Q: What does TASK give for interstitial O near the polar-face SiO2/4H-SiC interfaces, model 3 (5.6 Å inside 4H-SiC at interface 1 with SiO2 (Si face, (0001)), bonds to 1 C plus 2 Si in the +2 charge state and to 4 Si in the -2 charge state) (remark: one site in one model; a metastable level in HSE06; a charge may be bound only by the small cell; its depth differs with its charge; the same calculation in HSE06 missed its lab check)?
A: The thermodynamic transition level ε(-1/-2) relative to the 4H-SiC valence band maximum is 1.05 eV.

Q: What does HSE06 give for a Si dangling bond (backed by three C) with added SH near the interface of Al2O3 on 4H-SiC(0001) (0.9 Å deep in 4H-SiC, interface 1, Si-face (0001) 4H-SiC/Al2O3) (remark: one site in one model; a metastable level; a lower structure may be missing; the passivant also bonds to other atoms; the passivant doesn't stay bonded at the defect; the defect moves or rebonds away from this site; its depth differs with its charge; this method missed its lab check)?
A: The thermodynamic transition level ε(+2/+1) relative to the 4H-SiC valence band maximum is 0.72 eV.